a regular O atom (as a self-trapping site) near the interface of amorphous Al2O3 on amorphous InGaZn4O7 (3.0 Å into the amorphous Al2O3 from interface 1, at a site bonded to 2 Al) was studied in DFT-r2SCAN (remark: one site in one model; shallow levels aren't counted), where its only stable charge state within the gap of amorphous InGaZn$_4$O$_7$ equals 0.00 e.